Relaxed structures from a DFT study of interstitial Si in InAl7N8 (Cm)

They can include metastable forms and reference structures, such as a clean host or a free molecule. Learned potentials proposed many of the starting structures, and made any amorphous part.

A periodic cell (Al28In4N32Si), relaxed in r2SCAN with forces of up to 0.48 eV/Å left:
65
Lattice="-5.0701 6.3149 5.4776 5.0701 6.3149 -5.4776 -5.1002 6.3149 -5.4806" pbc="T T T"
Al 0.029 11.002 -8.103
N -0.726 9.427 -7.414
Al -2.522 12.622 -7.38
Al -2.616 9.409 -7.283
N -0.602 12.621 -7.315
Al -2.616 15.835 -7.281
In 0.022 9.349 -5.458
N 2.146 9.387 -5.453
Al -5.077 9.519 -5.485
N -3.18 9.472 -5.507
In -5.042 12.621 -5.49
N -2.939 12.622 -5.523
Al -0.032 12.622 -5.473
Al -5.076 15.726 -5.483
N -3.177 15.774 -5.504
Al -0.806 6.316 -5.396
N 2.747 6.309 -4.727
Al -2.505 11.003 -4.66
Al -2.505 14.24 -4.657
Al -2.757 7.959 -4.458
N -5.783 10.947 -4.52
N -0.634 11.124 -4.53
N -5.782 14.297 -4.519
N -0.9 7.866 -4.36
N -5.492 8.111 -4.395
N -5.494 17.134 -4.395
Al 2.8 8.063 -4.278
N -3.188 10.952 -2.903
N -3.189 14.287 -2.899
Al -5.13 11.037 -2.78
Al -0.007 11.031 -2.777
Al -5.131 14.206 -2.779
Al -0.037 4.729 -2.722
Al -0.039 7.887 -2.72
N -3.177 4.705 -2.605
N 1.887 4.666 -2.642
Al -5.042 7.926 -2.625
N -3.179 7.909 -2.602
N 1.885 7.95 -2.641
Al -2.518 12.617 -2.287
N -0.654 12.622 -2.059
N -0.68 6.307 -1.954
N -5.797 9.501 -1.937
Al -7.71 12.622 -1.924
N -5.832 12.621 -1.935
Al -2.483 3.11 -1.835
N -0.586 3.123 -1.819
Al -2.563 6.307 -1.8
Al -2.482 9.505 -1.835
N -0.585 9.493 -1.816
Si -3.591 12.633 -0.329
N -3.16 6.308 0.018
N -2.925 9.543 0.024
In -5.048 9.578 0.018
N -8.016 12.624 -0.003
In -0.17 12.623 -0.001
Al -2.546 4.739 0.917
N -5.705 7.806 0.947
Al -2.546 7.877 0.917
Al -7.818 10.975 1.018
N -5.958 11.075 1.11
Al -2.271 10.868 1.196
N -3.192 4.724 2.712
Al -5.077 7.899 2.699
N -3.192 7.89 2.712

A periodic cell (Al28In4N32Si, atomic moments summing to 1 μB), relaxed in r2SCAN with forces of up to 0.24 eV/Å left:
65
Lattice="-5.0701 6.3149 5.4776 5.0701 6.3149 -5.4776 -5.1002 6.3149 -5.4806" pbc="T T T"
Al 0.017 11.004 -8.108
N -0.722 9.429 -7.411
Al -2.519 12.622 -7.369
Al -2.611 9.415 -7.284
N -0.601 12.622 -7.315
Al -2.612 15.83 -7.284
In 0.06 9.314 -5.464
Al -5.082 9.522 -5.477
N -3.181 9.474 -5.503
In -5.03 12.622 -5.482
N -2.926 12.623 -5.515
Al -0.023 12.622 -5.47
Al -5.083 15.723 -5.477
N -3.181 15.771 -5.502
Al -0.902 6.307 -5.432
N 2.178 9.437 -5.447
N 2.676 6.308 -4.761
Al -2.491 10.999 -4.659
Al -2.491 14.245 -4.658
Al -2.753 7.966 -4.453
N -5.761 10.954 -4.499
N -0.624 11.11 -4.538
N -5.76 14.291 -4.499
N -0.892 7.838 -4.366
N -5.511 8.097 -4.406
N -5.512 17.148 -4.407
Al 2.774 8.061 -4.314
N -3.167 10.969 -2.885
N -3.167 14.277 -2.885
Al -5.121 11.044 -2.754
Al -0.006 11.021 -2.785
Al -5.12 14.201 -2.754
Al -0.037 4.737 -2.72
N 1.891 4.673 -2.651
Al -0.038 7.878 -2.72
N 1.891 7.942 -2.651
N -3.187 4.705 -2.607
Al -5.053 7.926 -2.629
N -3.187 7.911 -2.607
Al -2.492 12.623 -2.297
N -0.648 12.623 -2.051
N -0.681 6.308 -1.942
N -5.793 9.501 -1.934
Al -7.738 12.623 -1.939
N -5.867 12.623 -1.939
Al -2.476 3.121 -1.824
N -0.579 3.131 -1.818
Al -2.566 6.308 -1.796
Al -2.476 9.495 -1.824
N -0.579 9.484 -1.818
Si -3.68 12.623 -0.344
N -3.15 6.308 0.024
N -2.893 9.494 0.031
In -5.01 9.614 0.013
N -8.021 12.622 -0.004
In -0.156 12.623 0.004
Al -2.528 4.75 0.926
N -5.694 7.819 0.94
Al -2.527 7.867 0.926
Al -7.823 10.964 1.026
N -5.962 11.091 1.112
Al -2.296 10.87 1.163
N -3.196 4.721 2.715
Al -5.075 7.91 2.693
N -3.196 7.895 2.715

A periodic cell (Al56In8N64Si, atomic moments summing to 1 μB), relaxed in r2SCAN:
129
Lattice="-10.1702 -6.3149 -0.003 10.1702 -6.3149 0.003 0.0301 -6.3149 10.9582" pbc="T T T"
N -2.925 -9.472 0.019
In -5.05 -9.381 0.011
Al -5.942 -6.314 0.024
In -0.134 -6.314 0.038
N 2.057 -6.315 0.002
Al 5.049 -6.314 0.027
N 7.013 -6.315 0.01
In -5.05 -3.247 0.011
N -2.925 -3.157 0.018
Al 0.006 -3.126 -0.001
N -2.436 -6.315 0.74
Al -2.534 -11.075 0.937
Al 2.532 -7.883 0.933
Al 7.637 -7.87 0.94
Al 2.532 -4.746 0.933
N -0.639 -10.963 0.999
Al 2.422 -10.961 1.016
Al -7.749 -7.982 1.013
N 4.427 -7.806 0.979
N 4.427 -4.822 0.979
N -0.639 -1.665 0.999
N -0.492 -8.117 1.06
N -5.921 -7.844 1.104
N -5.921 -4.784 1.104
N -0.493 -4.511 1.061
Al -2.349 -8.073 1.157
Al -2.35 -4.556 1.157
N -3.178 -11.07 2.742
Al 5.064 -7.883 2.73
N 6.992 -7.876 2.745
Al 5.064 -4.746 2.73
Al 5.053 -11.063 2.773
Al -0.047 -11.034 2.77
N 1.848 -11.026 2.807
N -8.322 -7.918 2.804
Al -5.117 -7.881 2.77
N -3.209 -7.937 2.835
Al 0.057 -7.928 2.79
N 1.951 -7.914 2.777
Al 10.123 -7.911 2.773
N -3.209 -4.693 2.835
Al 0.057 -4.701 2.79
N 1.952 -4.716 2.777
N -0.729 -9.473 3.534
N -5.809 -6.315 3.534
N 4.396 -6.315 3.503
N -0.729 -3.157 3.535
Al -2.512 -12.63 3.623
Al -2.501 -6.315 3.615
N -0.564 -6.315 3.643
N -0.6 -12.63 3.661
Al 2.471 -12.63 3.66
Al -7.57 -9.473 3.661
N -5.665 -9.48 3.669
Al -2.617 -9.495 3.681
Al 2.601 -9.471 3.664
N 4.505 -9.464 3.672
Al 7.554 -9.451 3.684
Al 2.518 -6.315 3.653
N -2.954 -12.631 5.449
Al -0.004 -12.63 5.501
N 1.943 -12.63 5.509
In -10.141 -9.474 5.47
N -8.04 -9.465 5.481
Al -5.106 -9.474 5.507
N -3.162 -9.461 5.487
In 0.029 -9.472 5.473
N 2.13 -9.481 5.484
Al 5.064 -9.471 5.51
N 7.008 -9.485 5.491
In -5.062 -6.315 5.479
N -2.957 -6.316 5.467
Al -0.028 -6.315 5.498
N 1.93 -6.315 5.496
In 5.1 -6.315 5.467
Al -2.515 -14.246 6.332
Al -2.516 -11.015 6.331
Al 2.573 -14.207 6.432
Al 2.573 -11.053 6.432
Al 7.627 -11.057 6.421
Al -7.618 -11.046 6.409
Al -2.543 -7.889 6.418
Al 2.552 -7.899 6.412
N -0.642 -14.095 6.476
N -0.643 -11.165 6.476
N -5.747 -10.937 6.467
N 4.446 -10.935 6.497
N -5.724 -8.009 6.494
N 4.422 -8.007 6.47
N -0.668 -7.783 6.468
N -0.669 -4.847 6.468
N -3.163 -14.276 8.09
N -3.163 -10.984 8.089
Al 0.047 -14.207 8.212
N 1.944 -14.199 8.233
Al 5.087 -14.232 8.245
Al 0.046 -11.054 8.212
N 1.944 -11.061 8.233
Al 10.137 -11.051 8.205
N -8.307 -11.036 8.198
Al -5.1 -11.049 8.211
Al 5.088 -11.028 8.245
N 7.007 -11.032 8.242
N -3.163 -7.913 8.239
Al -0.033 -7.895 8.202
N 1.864 -7.909 8.201
Al 5.07 -7.896 8.214
Al -2.45 -12.63 8.667
N -0.623 -12.63 8.948
Al -7.698 -12.63 8.991
N -5.845 -12.63 8.998
N -5.763 -9.49 9.007
N 4.407 -9.455 9.01
N -0.687 -6.315 8.982
Al -2.482 -15.767 9.115
N -0.568 -15.779 9.123
Al 2.518 -15.794 9.116
Al 2.59 -12.63 9.146
N 4.52 -12.63 9.139
Al 7.581 -12.63 9.122
Al -2.483 -9.493 9.114
N -0.568 -9.481 9.123
Al 2.518 -9.466 9.116
Si -3.655 -12.629 10.607
N 1.948 -15.785 10.945
N -7.95 -12.629 10.942
N 1.948 -9.474 10.945
In 0.049 -6.314 10.925
Al 0.036 -15.818 10.957

A periodic cell (Al28In4N32Si, charge +1, atomic moments summing to 0.6 μB), relaxed in r2SCAN with forces of up to 0.21 eV/Å left:
65
Lattice="-5.0701 6.3149 5.4776 5.0701 6.3149 -5.4776 -5.1002 6.3149 -5.4806" pbc="T T T"
Al 0.025 11.011 -8.112
N -0.724 9.437 -7.418
Al -2.612 9.42 -7.279
Al -2.519 12.623 -7.339
N -0.599 12.623 -7.307
Al -2.612 15.825 -7.279
Al -0.906 6.307 -5.451
In 0.024 9.385 -5.467
N 2.146 9.394 -5.451
Al -5.078 9.509 -5.481
N -3.172 9.469 -5.489
In -5.057 12.623 -5.493
N -2.951 12.623 -5.494
Al -0.032 12.623 -5.462
Al -5.078 15.736 -5.481
N -3.172 15.776 -5.489
N 2.643 6.307 -4.781
Al -2.514 11.006 -4.643
Al -2.515 14.239 -4.643
Al -2.717 7.964 -4.453
N -5.773 10.94 -4.515
N -0.648 11.13 -4.513
N -5.772 14.305 -4.515
N -0.835 7.83 -4.398
N -5.522 8.084 -4.408
N -5.522 17.161 -4.408
Al 2.782 8.067 -4.283
N -3.188 10.976 -2.853
N -3.188 14.27 -2.853
Al -5.141 11.033 -2.775
Al 0.002 11.02 -2.773
Al -5.141 14.213 -2.775
Al -0.027 4.74 -2.72
Al -0.028 7.876 -2.72
N -3.174 4.703 -2.619
N 1.896 4.683 -2.636
Al -5.044 7.92 -2.635
N -3.173 7.913 -2.619
N 1.896 7.933 -2.636
Al -2.456 12.623 -2.338
N -0.686 6.308 -1.957
Al -7.732 12.623 -1.952
N -0.632 12.623 -2.038
N -5.794 9.494 -1.94
N -5.848 12.623 -1.936
Al -2.478 3.122 -1.822
N -0.581 3.132 -1.819
Al -2.566 6.308 -1.8
Al -2.477 9.494 -1.822
N -0.58 9.484 -1.82
Si -3.65 12.621 -0.363
N -3.159 6.308 0.022
In -5.046 9.545 0.011
N -2.924 9.536 0.027
N -7.994 12.623 -0.006
In -0.123 12.623 0.004
Al -2.538 4.738 0.918
Al -2.538 7.878 0.918
N -5.718 7.801 0.965
Al -7.788 10.966 1.024
N -5.906 11.099 1.08
Al -2.288 10.863 1.195
N -3.19 4.715 2.712
Al -5.068 7.911 2.705
N -3.19 7.901 2.712

A periodic cell (Al28In4N32Si, charge -2), relaxed in r2SCAN with forces of up to 0.39 eV/Å left:
65
Lattice="-5.0701 6.3149 5.4776 5.0701 6.3149 -5.4776 -5.1002 6.3149 -5.4806" pbc="T T T"
Al -0.001 10.993 -8.085
N -0.736 9.418 -7.405
Al -2.523 12.622 -7.448
Al -2.619 9.404 -7.295
N -0.611 12.622 -7.326
Al -2.619 15.841 -7.296
N -2.883 12.622 -5.562
In 0.125 9.15 -5.48
Al -5.093 9.544 -5.474
N -3.2 9.483 -5.532
In -4.98 12.622 -5.469
Al -0.013 12.622 -5.483
Al -5.093 15.701 -5.474
N -3.199 15.761 -5.531
N 2.243 9.481 -5.445
Al -0.835 6.308 -5.331
N 2.786 6.308 -4.703
Al -2.445 10.984 -4.694
Al -2.445 14.259 -4.694
N -0.575 11.065 -4.589
N -5.743 10.979 -4.479
N -5.742 14.266 -4.479
Al -2.847 7.969 -4.447
N -5.469 8.125 -4.393
N -5.469 17.121 -4.393
N -1.019 7.875 -4.295
Al 2.775 8.052 -4.347
N -3.14 10.944 -2.949
N -3.14 14.302 -2.949
Al -0.017 11.024 -2.812
Al -0.063 4.728 -2.721
N 1.868 4.651 -2.674
Al -0.063 7.888 -2.721
N 1.868 7.964 -2.674
Al -5.09 11.061 -2.723
Al -5.09 14.184 -2.723
N -3.218 4.709 -2.57
Al -5.071 7.938 -2.607
N -3.218 7.907 -2.57
Al -2.566 12.623 -2.24
N -0.678 12.623 -2.093
N -0.677 6.308 -1.92
N -5.806 9.512 -1.928
Al -7.729 12.623 -1.903
N -5.878 12.623 -1.933
Al -2.476 3.116 -1.834
N -0.58 3.121 -1.815
Al -2.572 6.308 -1.785
Al -2.475 9.499 -1.834
N -0.579 9.494 -1.815
Si -3.689 12.622 -0.309
N -3.14 6.308 0.033
N -2.826 9.45 0.033
In -4.943 9.781 -0.003
N -8.075 12.622 0.003
In -0.215 12.623 -0.014
Al -2.512 4.766 0.939
Al -2.512 7.85 0.939
N -5.644 7.864 0.888
Al -7.916 10.961 1.031
Al -2.294 10.878 1.131
N -6.089 11.056 1.183
N -3.203 4.735 2.718
Al -5.087 7.906 2.666
N -3.203 7.88 2.718

A periodic cell (Al56In8N64Si, charge +1, atomic moments summing to 0.6 μB), relaxed in r2SCAN:
129
Lattice="-10.1702 -6.3149 -0.003 10.1702 -6.3149 0.003 0.0301 -6.3149 10.9582" pbc="T T T"
Al 0.012 -9.496 0.012
In -5.078 -9.441 0.012
N -2.949 -9.429 0.03
Al -5.969 -6.315 0.008
In -0.111 -6.314 0.039
N 2.06 -6.315 0.007
Al 5.048 -6.315 0.033
N 7.011 -6.315 0.024
In -5.078 -3.189 0.011
N -2.949 -3.201 0.03
Al 0.012 -3.133 0.012
N -2.486 -6.315 0.714
Al -2.541 -11.064 0.948
Al 2.526 -7.876 0.949
Al 2.526 -4.754 0.949
N -0.648 -10.952 1.004
Al 2.444 -10.959 1.016
Al -7.726 -7.986 1.013
Al 7.629 -7.88 0.951
N 4.419 -7.789 0.999
N 4.419 -4.84 0.999
N -0.648 -1.677 1.004
N -0.497 -8.1 1.072
N -5.873 -7.837 1.071
N -5.872 -4.793 1.07
N -0.497 -4.529 1.072
Al -2.337 -8.079 1.202
Al -2.337 -4.551 1.201
Al 5.064 -7.881 2.746
Al 5.064 -4.748 2.746
N -3.18 -11.066 2.753
Al 5.062 -11.066 2.771
Al -0.042 -11.032 2.774
N 1.861 -11.026 2.799
N -8.31 -7.918 2.795
Al -5.108 -7.879 2.769
Al 0.06 -7.924 2.808
N 1.95 -7.912 2.787
N 6.99 -7.879 2.756
Al 10.127 -7.912 2.777
Al 0.06 -4.705 2.809
N 1.95 -4.718 2.787
N -3.2 -7.927 2.858
N -3.2 -4.702 2.857
N -0.727 -9.473 3.541
N -5.809 -6.315 3.524
N 4.393 -6.315 3.514
N -0.727 -3.157 3.542
Al -2.51 -12.63 3.635
N -0.596 -12.629 3.667
Al 2.471 -12.63 3.662
Al -7.571 -9.473 3.667
N -5.665 -9.473 3.666
Al -2.614 -9.496 3.7
Al 2.6 -9.472 3.67
N 4.506 -9.471 3.668
Al 7.556 -9.449 3.703
Al -2.496 -6.315 3.658
N -0.565 -6.315 3.66
Al 2.516 -6.315 3.664
N -2.957 -12.63 5.468
Al -0.01 -12.63 5.511
N 1.938 -12.63 5.511
In -10.146 -9.471 5.482
N -8.045 -9.461 5.484
Al -5.111 -9.467 5.506
N -3.167 -9.46 5.506
In 0.024 -9.474 5.485
N 2.125 -9.485 5.487
Al 5.059 -9.478 5.509
N 7.003 -9.485 5.508
In -5.067 -6.315 5.475
N -2.963 -6.315 5.494
Al -0.028 -6.315 5.515
N 1.926 -6.315 5.504
In 5.096 -6.315 5.47
Al -2.525 -14.25 6.347
Al -2.526 -11.011 6.347
Al 2.572 -14.205 6.435
Al 2.572 -11.055 6.435
Al 7.626 -11.057 6.439
Al -7.627 -11.044 6.409
Al -2.544 -7.888 6.437
Al 2.544 -7.902 6.412
N -0.655 -14.093 6.493
N -0.655 -11.167 6.494
N -5.755 -10.934 6.459
N 4.445 -10.939 6.5
N -5.726 -8.006 6.497
N 4.415 -8.01 6.463
N -0.669 -7.785 6.482
N -0.67 -4.846 6.483
N -3.179 -14.27 8.13
N -3.179 -10.99 8.13
Al 0.053 -14.21 8.22
N 1.946 -14.198 8.238
Al 5.087 -14.226 8.245
N 1.945 -11.062 8.238
Al 10.138 -11.051 8.219
N -8.303 -11.035 8.205
Al -5.12 -11.037 8.191
Al 0.053 -11.05 8.22
Al 5.087 -11.033 8.245
Al -0.032 -7.894 8.216
N 1.868 -7.911 8.208
Al 5.05 -7.908 8.194
N 7.007 -11.03 8.261
N -3.164 -7.916 8.258
Al -2.415 -12.63 8.63
Al -7.701 -12.63 8.988
N -5.831 -12.63 9.007
N -0.611 -12.63 8.958
N -5.766 -9.488 9.006
N 4.404 -9.457 9.009
N -0.682 -6.315 8.999
Al -2.478 -15.774 9.128
N -0.567 -15.776 9.139
Al 2.514 -15.791 9.12
Al 2.593 -12.63 9.149
N 4.52 -12.63 9.148
Al 7.584 -12.63 9.135
Al -2.478 -9.486 9.128
N -0.567 -9.484 9.139
Al 2.514 -9.47 9.12
Si -3.641 -12.631 10.579
In -10.122 -12.63 10.942
N -7.94 -12.63 10.946
N 1.957 -15.782 10.956
N 1.957 -9.478 10.956

A periodic cell (Al28In4N32Si, charge +1, atomic moments summing to 0.6 μB), relaxed in r2SCAN with forces of up to 0.22 eV/Å left:
65
Lattice="-5.0701 6.3149 5.4776 5.0701 6.3149 -5.4776 -5.1002 6.3149 -5.4806" pbc="T T T"
Al -0.056 10.993 -8.224
N -0.728 9.44 -7.435
Al -2.618 9.443 -7.282
Al -2.505 12.621 -7.292
N -0.6 12.6 -7.314
N -2.977 6.393 -5.468
N -3.192 9.443 -5.45
In 0.015 9.458 -5.488
N 2.113 9.451 -5.486
N -2.971 12.519 -5.466
In -5.096 12.648 -5.46
Al -0.034 12.559 -5.485
In -5.071 18.854 -5.478
Al -0.004 6.34 -5.441
N 1.902 6.309 -5.417
Si -3.7 15.371 -5.266
N -0.666 7.785 -4.468
N -5.763 7.944 -4.506
Al -2.542 7.919 -4.539
Al 2.544 7.873 -4.544
N -5.762 10.927 -4.5
Al -2.558 10.951 -4.539
N -0.698 11.132 -4.486
N -5.99 14.178 -4.37
N -5.901 17.258 -4.434
Al -2.375 13.772 -4.238
N -3.177 4.681 -2.78
Al -5.078 7.832 -2.789
N -3.196 7.845 -2.758
Al -5.08 11.05 -2.774
Al -0.043 7.885 -2.716
N 1.908 7.903 -2.693
N -3.199 11.044 -2.741
Al -0.05 11.036 -2.745
Al -5.162 14.167 -2.697
Al 0.009 4.746 -2.641
N 1.892 4.739 -2.633
N -3.208 14.125 -2.594
N -5.639 9.433 -2.08
Al -7.508 9.558 -2.108
N -0.723 6.318 -1.936
Al -2.661 9.437 -1.926
N -0.751 9.461 -1.89
N -0.737 12.588 -1.948
Al -2.505 3.12 -1.835
N -0.6 3.137 -1.814
Al -2.611 6.296 -1.839
Al -7.597 12.59 -1.814
N -5.681 12.572 -1.79
Al -2.608 12.549 -1.731
N -7.59 10.022 -0.327
Al -0.038 3.121 0.037
N -3.204 6.258 -0.036
N -2.931 9.436 0.007
Al -0.912 9.403 0.02
In -5.226 9.466 -0.029
Al -2.533 4.738 0.876
N -5.632 7.713 1.047
Al -2.739 7.766 1.018
Al -2.688 11.087 1.034
Al -7.414 11.286 1
N -5.559 11.207 1.077
N -3.193 4.783 2.647
Al -5.074 7.851 2.831
N -3.211 7.851 2.835

A periodic cell (Al28In4N32Si, charge +4), relaxed in HSE06:
65
Lattice="-5.0701 6.3149 5.4776 5.0701 6.3149 -5.4776 -5.1002 6.3149 -5.4806" pbc="T T T"
Al 0.022 11.017 -8.132
N -0.714 9.469 -7.393
Al -2.585 9.45 -7.269
N -0.68 12.629 -7.268
Al -2.583 15.81 -7.269
Al 2.562 9.412 -7.248
Si -2.455 12.629 -7.236
N -2.93 12.629 -5.558
In -4.993 6.315 -5.479
N -2.799 6.314 -5.471
In 0.044 9.439 -5.441
N 2.14 9.445 -5.425
Al -5.044 9.476 -5.393
N -3.107 9.482 -5.429
In -5.055 12.629 -5.434
Al -5.043 15.781 -5.394
N -3.106 15.775 -5.429
N 2.124 6.313 -5.304
Al 2.762 7.956 -4.54
N -5.72 10.935 -4.47
Al -2.505 11.056 -4.497
N -0.644 11.136 -4.454
Al -2.505 14.202 -4.496
N -5.72 14.323 -4.47
N -0.561 7.703 -4.372
N -5.579 7.995 -4.418
Al -2.574 7.955 -4.427
N -5.575 17.263 -4.419
Al 0.895 6.307 -3.917
N 1.899 4.928 -2.706
N 1.899 7.702 -2.704
Al -5.049 7.927 -2.655
Al -5.09 11.028 -2.724
N -3.175 11.062 -2.691
Al -0.016 11.083 -2.712
Al -5.091 14.229 -2.724
N -3.175 14.195 -2.69
N -3.132 4.711 -2.634
N -3.133 7.916 -2.635
Al -0.149 4.624 -2.538
Al -0.138 8.004 -2.54
Al -7.674 12.629 -1.99
N -0.643 6.315 -1.947
N -5.783 9.474 -1.915
N -5.757 12.629 -1.921
N -0.675 12.629 -1.91
Al -2.565 6.315 -1.767
Al -2.507 9.528 -1.771
Al -2.586 12.628 -1.765
N -0.582 3.078 -1.73
N -0.58 9.547 -1.731
Al -5.956 12.63 -0.122
N -3.134 6.314 0.048
In -5.024 9.504 0.036
Al -5.079 6.314 0.096
N -2.928 9.497 0.052
Al -2.304 10.986 0.937
Al -2.504 4.726 0.951
N -5.714 7.807 1.024
Al -2.503 7.902 0.952
Al -7.646 10.988 1.05
N -5.63 11.239 1.105
N -3.182 4.705 2.75
N -3.182 7.925 2.75
Al -5.086 7.86 2.766

A periodic cell (Al28In4N32Si, charge +3, net moment 1 μB), relaxed in HSE06:
65
Lattice="-5.0701 6.3149 5.4776 5.0701 6.3149 -5.4776 -5.1002 6.3149 -5.4806" pbc="T T T"
Al 0.198 11.187 -8.137
N -0.418 9.471 -7.554
Al -2.604 15.786 -7.363
Al -3.313 9.471 -7.287
N -0.594 12.637 -7.305
Al -2.529 12.652 -7.321
Al -0.057 6.337 -5.468
N 1.892 6.35 -5.497
In -0.007 9.472 -5.493
N 2.119 9.471 -5.509
N -3.002 12.641 -5.486
Al -0.057 12.606 -5.468
N -3.132 15.786 -5.482
Al -5.187 9.471 -5.351
N -3.238 9.471 -5.433
Al -2.505 14.196 -4.57
N -0.687 7.799 -4.505
Al -2.568 7.894 -4.542
Al 2.519 7.9 -4.539
N -5.778 7.956 -4.463
N -5.778 10.987 -4.463
Al -2.568 11.049 -4.542
N -0.687 11.144 -4.505
N -5.786 14.408 -4.39
N -5.786 17.164 -4.39
Si -6.399 15.786 -3.491
Al -0.101 4.843 -2.755
Al -0.009 7.894 -2.765
Al -0.009 11.049 -2.765
N -3.041 4.747 -2.738
N 1.82 4.815 -2.727
Al -5.1 7.921 -2.73
N -3.193 7.914 -2.734
N 1.894 7.882 -2.741
Al -5.1 11.022 -2.73
N -3.193 11.029 -2.734
Al -4.873 14.071 -2.659
N -3.04 14.196 -2.738
N -5.802 9.471 -1.988
N -0.712 6.384 -1.933
Al -2.511 9.471 -1.863
N -0.712 12.559 -1.934
Al -2.439 3.157 -1.833
N -0.436 3.157 -1.815
Al -2.569 6.367 -1.84
N -0.585 9.471 -1.849
Al -7.599 12.606 -1.843
N -5.664 12.62 -1.827
Al -2.569 12.576 -1.84
Al 0.098 9.471 -0.121
N -3.178 6.278 -0.02
In 0.006 6.32 -0.006
In -5.106 9.472 -0.046
N -2.982 9.472 -0.014
N -8.073 12.617 -0.008
Al -2.551 4.728 0.938
Al -2.742 7.82 0.899
Al -7.575 11.062 0.907
Al -2.742 11.123 0.899
N -5.713 7.772 0.97
N -5.713 11.171 0.97
N -3.176 4.746 2.737
Al -5.171 7.785 2.723
N -3.25 7.813 2.75
In -5.064 6.307 5.471

A periodic cell (Al28In4N32Si, charge +2), relaxed in HSE06:
65
Lattice="-5.0701 6.3149 5.4776 5.0701 6.3149 -5.4776 -5.1002 6.3149 -5.4806" pbc="T T T"
Al 0.257 11.221 -8.146
N -0.115 9.471 -7.563
Al -3.226 9.472 -7.43
Al -2.612 15.786 -7.353
N -0.597 12.639 -7.308
Al -2.557 12.653 -7.33
Al -0.049 6.329 -5.464
N 1.9 6.329 -5.485
N -3.214 9.471 -5.512
In -0.009 9.471 -5.488
N 2.119 9.472 -5.497
N -3.01 12.642 -5.493
Al -0.049 12.614 -5.464
N -3.153 15.786 -5.473
Al -2.576 7.902 -4.57
Al -2.576 11.041 -4.57
Al -2.506 14.189 -4.582
N -0.692 7.795 -4.503
Al 2.526 7.901 -4.545
N -5.767 7.969 -4.481
N -5.766 10.974 -4.481
N -0.692 11.147 -4.503
N -5.778 14.405 -4.35
N -5.777 17.168 -4.35
Si -6.346 15.786 -3.337
N -3.204 7.931 -2.752
Al -0.008 7.9 -2.761
N -3.204 11.012 -2.752
Al -0.008 11.043 -2.761
N -2.992 4.798 -2.748
Al -0.165 4.854 -2.743
N 1.702 4.903 -2.724
Al -5.111 7.931 -2.74
N 1.896 7.9 -2.745
Al -5.111 11.012 -2.74
Al -4.813 14.037 -2.668
N -2.992 14.145 -2.748
N -5.81 9.471 -1.98
N -0.73 6.418 -1.916
Al -2.519 9.472 -1.855
N -0.73 12.525 -1.916
Al -7.627 12.604 -1.853
Al -2.496 3.157 -1.843
N -0.516 3.157 -1.838
Al -2.569 6.406 -1.827
N -0.59 9.471 -1.833
Al -2.569 12.537 -1.827
N -5.667 12.619 -1.831
Al 0.062 9.472 -0.079
N -3.171 6.298 -0.007
In -0.002 6.334 0.001
In -5.097 9.471 -0.037
N -2.985 9.472 -0.013
N -8.08 12.616 -0.015
In -0.002 12.609 0.001
Al -0.072 3.157 0.059
Al -2.544 4.727 0.933
Al -7.576 11.069 0.896
N -5.729 7.772 0.957
Al -2.726 7.849 0.961
Al -2.727 11.094 0.961
N -5.729 11.171 0.956
N -3.175 4.728 2.733
Al -5.235 7.775 2.735
N -3.367 7.725 2.754

A periodic cell (Al28In4N32Si, charge +1, net moment 1 μB), relaxed in HSE06:
65
Lattice="-5.0701 6.3149 5.4776 5.0701 6.3149 -5.4776 -5.1002 6.3149 -5.4806" pbc="T T T"
Al 0.025 11.01 -8.116
N -0.719 9.435 -7.416
Al -2.611 9.418 -7.278
Al -2.515 12.623 -7.335
N -0.595 12.623 -7.303
Al -2.611 15.827 -7.278
Al -0.924 6.307 -5.451
In 4.948 6.308 -5.471
In 0.02 9.384 -5.467
N 2.135 9.387 -5.451
Al -5.081 9.509 -5.479
N -3.174 9.462 -5.488
In -5.057 12.623 -5.491
N -2.954 12.623 -5.492
Al -0.03 12.623 -5.46
Al -5.081 15.736 -5.479
N -3.174 15.783 -5.488
N 2.63 6.308 -4.787
Al -2.518 11.002 -4.644
Al -2.518 14.243 -4.644
N -5.77 10.943 -4.514
N -0.648 11.127 -4.515
N -5.771 14.302 -4.514
N -0.83 7.832 -4.403
Al -2.71 7.962 -4.449
N -5.526 8.078 -4.413
N -5.526 17.167 -4.413
Al 2.781 8.067 -4.278
N -3.185 10.98 -2.854
N -3.185 14.265 -2.855
Al -5.14 11.036 -2.773
Al 0.002 11.019 -2.773
Al -5.14 14.21 -2.773
Al -0.026 4.741 -2.723
Al -0.026 7.875 -2.723
N -3.171 4.7 -2.616
N 1.899 4.682 -2.63
Al -5.045 7.921 -2.638
N -3.171 7.915 -2.616
N 1.899 7.933 -2.631
Al -2.44 12.623 -2.356
N -0.683 6.308 -1.953
Al -7.731 12.623 -1.956
N -0.62 12.623 -2.029
N -5.789 9.495 -1.939
N -5.848 12.623 -1.932
Al -2.477 3.116 -1.821
N -0.58 3.135 -1.821
Al -2.564 6.308 -1.799
Al -2.477 9.5 -1.821
N -0.58 9.481 -1.821
Si -3.66 12.621 -0.367
N -3.156 6.308 0.023
In -5.05 9.546 0.01
N -2.935 9.544 0.027
N -8.006 12.623 -0.007
Al -2.537 4.732 0.915
Al -2.537 7.883 0.915
N -5.718 7.803 0.963
Al -7.781 10.968 1.029
N -5.901 11.097 1.075
Al -2.289 10.863 1.2
N -3.189 4.715 2.709
Al -5.068 7.912 2.704
N -3.189 7.901 2.709
